Compound, Symmetry, Case, Method, Remark, Result
diamond-cubic Ge, -, "point defect Si_Ge, neutral defects at 1e20 cm⁻³", r²SCAN + T-matrix and Boltzmann transport, this method missed its lab check, "average phonon-defect relaxation rate 1/τ at 0.5 THz, force-constant change only 0.00020 ns⁻¹; average phonon-defect relaxation rate 1/τ at 1 THz, force-constant change only 0.0039 ns⁻¹; average phonon-defect relaxation rate 1/τ at 1.5 THz, force-constant change only 0.031 ns⁻¹; average phonon-defect relaxation rate 1/τ at 2 THz, force-constant change only 0.52 ns⁻¹; average phonon-defect relaxation rate 1/τ at 3 THz, force-constant change only 2.6 ns⁻¹; average phonon-defect relaxation rate 1/τ at 4 THz, force-constant change only 1.5 ns⁻¹"
beta-SiC, -, "point defect Ti_i, 1×10²⁰ cm⁻³ of defects in the +4 charge state, neglecting phonon-carrier scattering", HSE06 (partly with r²SCAN force constants) + T-matrix and Boltzmann transport, "the same calculation in r2SCAN missed its lab check on dopants that give free carriers; the defect's scattering is probably a little low; from a small supercell, whose images affect the defect strongly", "average phonon-defect relaxation rate 1/τ at 2 THz, force-constant change only 0.11 ns⁻¹; average phonon-defect relaxation rate 1/τ at 3 THz, force-constant change only 0.69 ns⁻¹; average phonon-defect relaxation rate 1/τ at 4 THz, force-constant change only 2.7 ns⁻¹; average phonon-defect relaxation rate 1/τ at 6 THz, force-constant change only 21 ns⁻¹; average phonon-defect relaxation rate 1/τ at 8 THz, force-constant change only 170 ns⁻¹; average phonon-defect relaxation rate 1/τ at 12 THz, force-constant change only 220 ns⁻¹"
ZnInGaO4, R3m, "interstitial Li, ordered model, charge +1, no free-carrier scattering, 1e20 defects/cm³", PBEsol (partly with r²SCAN force constants) + T-matrix and Boltzmann transport, "the same calculation in r2SCAN missed its lab check on dopants that give free carriers; the defect's scattering is probably a little low; the real, disordered material conducts heat much less well", "average phonon-defect relaxation rate 1/τ at 0.5 THz, force-constant change only 0.013 ns⁻¹; average phonon-defect relaxation rate 1/τ at 1 THz, force-constant change only 0.20 ns⁻¹; average phonon-defect relaxation rate 1/τ at 1.5 THz, force-constant change only 1.2 ns⁻¹; average phonon-defect relaxation rate 1/τ at 2 THz, force-constant change only 4.5 ns⁻¹; average phonon-defect relaxation rate 1/τ at 3 THz, force-constant change only 50 ns⁻¹; average phonon-defect relaxation rate 1/τ at 4 THz, force-constant change only 53 ns⁻¹"
cubic MgO, Fm-3m, "point defect Pt_Mg, 1×10²⁰ cm⁻³ of defects in the +2 charge state, neglecting phonon-carrier scattering", HSE06 (partly with r²SCAN force constants) + T-matrix and Boltzmann transport, the same calculation in r2SCAN missed its lab check on dopants that give free carriers; the defect's scattering is probably a little low, "average phonon-defect relaxation rate 1/τ at 2 THz, force-constant change only 0.023 ns⁻¹; average phonon-defect relaxation rate 1/τ at 3 THz, force-constant change only 0.18 ns⁻¹; average phonon-defect relaxation rate 1/τ at 4 THz, force-constant change only 0.67 ns⁻¹; average phonon-defect relaxation rate 1/τ at 6 THz, force-constant change only 8.8 ns⁻¹; average phonon-defect relaxation rate 1/τ at 8 THz, force-constant change only 58 ns⁻¹; average phonon-defect relaxation rate 1/τ at 12 THz, force-constant change only 170 ns⁻¹"
2H-AlN, -, "point defect H_i, 1×10²⁰ cm⁻³ of defects in the +1 charge state, neglecting phonon-carrier scattering", PBEsol (partly with r²SCAN force constants) + T-matrix and Boltzmann transport, "the same calculation in r2SCAN missed its lab check on dopants that give free carriers; the defect's scattering is probably a little low; rough, as an atom is too loosely held to be harmonic", "average phonon-defect relaxation rate 1/τ at 2 THz, force-constant change only 1300 ns⁻¹; average phonon-defect relaxation rate 1/τ at 3 THz, force-constant change only 150 ns⁻¹; average phonon-defect relaxation rate 1/τ at 4 THz, force-constant change only 85 ns⁻¹; average phonon-defect relaxation rate 1/τ at 6 THz, force-constant change only 62 ns⁻¹; average phonon-defect relaxation rate 1/τ at 8 THz, force-constant change only 100 ns⁻¹; average phonon-defect relaxation rate 1/τ at 12 THz, force-constant change only 120 ns⁻¹"
cubic C, Fd-3m, "point defect Hf_C, neutral defects at 1e20 cm⁻³", HSE06 (partly with r²SCAN force constants) + T-matrix and Boltzmann transport, "the same calculation in r2SCAN missed its lab check; from a small supercell, whose images affect the defect strongly", "average phonon-defect relaxation rate 1/τ at 4 THz, force-constant change only 0.42 ns⁻¹; average phonon-defect relaxation rate 1/τ at 6 THz, force-constant change only 2.2 ns⁻¹; average phonon-defect relaxation rate 1/τ at 8 THz, force-constant change only 7.7 ns⁻¹; average phonon-defect relaxation rate 1/τ at 12 THz, force-constant change only 120 ns⁻¹; average phonon-defect relaxation rate 1/τ at 16 THz, force-constant change only 200 ns⁻¹; average phonon-defect relaxation rate 1/τ at 24 THz, force-constant change only 140 ns⁻¹"
cubic BN, -, "point defect Mg_B, charge state +1, 2 unpaired electrons, free-carrier scattering neglected, defect concentration 1 × 10²⁰ cm⁻³", HSE06 (partly with r²SCAN force constants) + T-matrix and Boltzmann transport, "the same calculation in r2SCAN missed its lab check on dopants that give free carriers; the defect's scattering is probably a little low; leaves out scattering by the defect's spin or reorientation; rough, as its spin state depends on the k-points", "average phonon-defect relaxation rate 1/τ at 3 THz, force-constant change only 0.40 ns⁻¹; average phonon-defect relaxation rate 1/τ at 4 THz, force-constant change only 1.4 ns⁻¹; average phonon-defect relaxation rate 1/τ at 6 THz, force-constant change only 9.5 ns⁻¹; average phonon-defect relaxation rate 1/τ at 8 THz, force-constant change only 56 ns⁻¹; average phonon-defect relaxation rate 1/τ at 12 THz, force-constant change only 230 ns⁻¹; average phonon-defect relaxation rate 1/τ at 16 THz, force-constant change only 130 ns⁻¹"
beta-Ga2O3, C2/m, "Fe on Ga's site, octahedral Ga site, charge +2, 3 unpaired electrons, no free-carrier scattering, 1e20 defects/cm³", PBEsol (partly with r²SCAN force constants) + T-matrix and Boltzmann transport, the same calculation in r2SCAN missed its lab check on dopants that give free carriers; the defect's scattering is probably a little low; leaves out scattering by the defect's spin or reorientation; the change in the bonds probably reaches beyond the atoms calculated; the longest shear waves are probably too slow; sensitive to a small gap between the defect's levels, "average phonon-defect relaxation rate 1/τ at 1 THz, force-constant change only 0.66 ns⁻¹"
bixbyite In2O3, -, "point defect Fe_In, S6-symmetric In site, charge +2, 3 unpaired electrons, no free-carrier scattering, 1e20 defects/cm³", PBEsol (partly with r²SCAN force constants) + T-matrix and Boltzmann transport, the same calculation in r2SCAN missed its lab check on dopants that give free carriers; the defect's scattering is probably a little low; leaves out scattering by the defect's spin or reorientation; the change in the bonds probably reaches beyond the atoms calculated, "average phonon-defect relaxation rate 1/τ at 0.5 THz, force-constant change only 0.039 ns⁻¹; average phonon-defect relaxation rate 1/τ at 1 THz, force-constant change only 0.56 ns⁻¹; average phonon-defect relaxation rate 1/τ at 1.5 THz, force-constant change only 2.6 ns⁻¹; average phonon-defect relaxation rate 1/τ at 2 THz, force-constant change only 9.8 ns⁻¹; average phonon-defect relaxation rate 1/τ at 3 THz, force-constant change only 65 ns⁻¹; average phonon-defect relaxation rate 1/τ at 4 THz, force-constant change only 83 ns⁻¹"
ZB GaAs, -, "point defect Gd_Ga, neutral defects at 1e20 cm⁻³", r²SCAN + T-matrix and Boltzmann transport, this method missed its lab check, "average phonon-defect relaxation rate 1/τ at 0.5 THz, force-constant change only 0.19 ns⁻¹; average phonon-defect relaxation rate 1/τ at 1 THz, force-constant change only 5.4 ns⁻¹; average phonon-defect relaxation rate 1/τ at 1.5 THz, force-constant change only 200 ns⁻¹; average phonon-defect relaxation rate 1/τ at 2 THz, force-constant change only 110 ns⁻¹; average phonon-defect relaxation rate 1/τ at 3 THz, force-constant change only 48 ns⁻¹; average phonon-defect relaxation rate 1/τ at 4 THz, force-constant change only 4.3 ns⁻¹"
zinc-blende GeSi, -, "point defect P_i, ordered structure, +1 charge state, defect concentration 1×10²⁰ cm⁻³, electron-phonon scattering neglected", r²SCAN + T-matrix and Boltzmann transport, "this method missed its lab check on dopants that give free carriers; the real, disordered material conducts heat much less well; rough, as an atom is too loosely held to be harmonic", "average phonon-defect relaxation rate 1/τ at 0.5 THz, force-constant change only 0.0045 ns⁻¹; average phonon-defect relaxation rate 1/τ at 1 THz, force-constant change only 0.093 ns⁻¹; average phonon-defect relaxation rate 1/τ at 1.5 THz, force-constant change only 5.6 ns⁻¹; average phonon-defect relaxation rate 1/τ at 2 THz, force-constant change only 25 ns⁻¹; average phonon-defect relaxation rate 1/τ at 3 THz, force-constant change only 75 ns⁻¹; average phonon-defect relaxation rate 1/τ at 4 THz, force-constant change only 140 ns⁻¹"
wurtzite BeO, P6_3mc, "point defect P_Be, 1×10²⁰ cm⁻³ of defects in the +3 charge state, neglecting phonon-carrier scattering", r²SCAN + T-matrix and Boltzmann transport, this method missed its lab check on dopants that give free carriers; the defect's scattering is probably a little low, "average phonon-defect relaxation rate 1/τ at 3 THz, force-constant change only 0.60 ns⁻¹; average phonon-defect relaxation rate 1/τ at 4 THz, force-constant change only 2.1 ns⁻¹; average phonon-defect relaxation rate 1/τ at 6 THz, force-constant change only 15 ns⁻¹; average phonon-defect relaxation rate 1/τ at 8 THz, force-constant change only 130 ns⁻¹; average phonon-defect relaxation rate 1/τ at 12 THz, force-constant change only 190 ns⁻¹; average phonon-defect relaxation rate 1/τ at 16 THz, force-constant change only 200 ns⁻¹"
α-Al2O3, R-3c, "point defect Ir_Al, neutral defects at 1e20 cm⁻³", HSE06 (partly with r²SCAN force constants) + T-matrix and Boltzmann transport, the same calculation in r2SCAN missed its lab check, "average phonon-defect relaxation rate 1/τ at 2 THz, force-constant change only 0.34 ns⁻¹; average phonon-defect relaxation rate 1/τ at 3 THz, force-constant change only 1.8 ns⁻¹; average phonon-defect relaxation rate 1/τ at 4 THz, force-constant change only 5.6 ns⁻¹; average phonon-defect relaxation rate 1/τ at 6 THz, force-constant change only 26 ns⁻¹; average phonon-defect relaxation rate 1/τ at 8 THz, force-constant change only 43 ns⁻¹; average phonon-defect relaxation rate 1/τ at 12 THz, force-constant change only 93 ns⁻¹"
wurtzite ZnO, -, "point defect As_O, 1×10²⁰ cm⁻³ of defects in the -1 charge state, neglecting phonon-carrier scattering", PBEsol (partly with r²SCAN force constants) + T-matrix and Boltzmann transport, the same calculation in r2SCAN missed its lab check on dopants that give free carriers; the defect's scattering is probably a little low; the longest shear waves are probably too slow, "average phonon-defect relaxation rate 1/τ at 0.5 THz, force-constant change only 0.073 ns⁻¹; average phonon-defect relaxation rate 1/τ at 1 THz, force-constant change only 1.3 ns⁻¹"